First-principles data

| Crystal | System | Functional | Remark | pre-reaction adsorption energy (negative = favorable) [eV] | net energy change from isolated reactants to isolated products [eV] | Reaction energy E_rxn (separated reactants to separated products, best of the sites sampled) [eV] | Energy change on forming the adsorbed products from the separated reactants [eV] |
|---|---|---|---|---|---|---|---|
| a-SiO2 surface at a coverage of 4.1 F nm⁻² | etch step (*O)SiF3 + FNO(g) → *ONO + SiF4(g) (FNO breaking the last Si-O back bond; once the site has reacted with 2 HF), initial d(Si-F) = 1.56, 1.57, 1.57 Å and d(Si-O) = 1.60 Å at the reacting Si, 1.60 Å bond broken, cell area 1.45 nm² | RPBE//r2SCAN+rVV10 | not checked against measurements; one patch of a glass that a learned potential made; one site of one small amorphous model; the surface is metastable, as it has a lower form | -0.26 | -0.18 | -0.34 | 0.69 |